DFT results

r2SCAN+rVV10 run on bare (111) facet of bixbyite-structured Y2O3, ligand transfer O* + Hacnac → O-H* + acnac* (acnac = 4-iminopent-2-en-2-olate), which hands acnac to a top Y atom (originally bonded to 5 O), A = 1.94 nm² per surface cell (remark: the ligand ends on another atom) finished: zero-point energy correction to the reaction energy, from separated reactants to product = -0.02 eV
r2SCAN+rVV10 run on Cl-terminated Si(100)-(2×1) (one Cl per dimer atom), etch step (*O)2(*SiCl)SiCl → the surface without it + SiCl2(g) (SiCl2 leaving, with its neighbour's Cl; O inserted in two of its back bonds), 1.18 nm² slab model (remark: for the first to leave a perfect terrace; other bonds change too) finished: zero-point contribution to the reaction energy, to separated products = -0.12 eV
r2SCAN+rVV10 run on amorphous Si2N2O with NH2, OH and NH surface densities of 1.7, 3.4 and 3.4 nm⁻², respectively, etch step (*N)(*O)2SiF + HF(g) → (*N)(*O)SiF2 + *OH (HF breaking the Si-O back bond), Si site, starting neighbours F 1.59 Å, O 1.62 Å, O 1.62 Å, N 1.70 Å, the 1.62 Å bond breaks, 1.18 nm² surface cell (remark: its edge-sharing tetrahedra may be unusually reactive; one patch of a glass that a learned potential made; one site of one small amorphous model; the surface is metastable, as it has a lower form) finished: ZPE correction to the reaction energy (separated reactants → product) = 0.10 eV
r2SCAN+rVV10 run on clean (10-10) face of InN, reaction SiH4(g) → SiH3* + H* (dissociative adsorption; SiH3 goes to the In atom and H to the N atom) at two top atoms that face each other across a trough (bare In and bare N), lateral cell area of 1.61 nm² (remark: other bonds change too; the product isn't quite the equation's) finished: zero-point energy correction to the reaction energy from the separated reactants to the product = 0.07 eV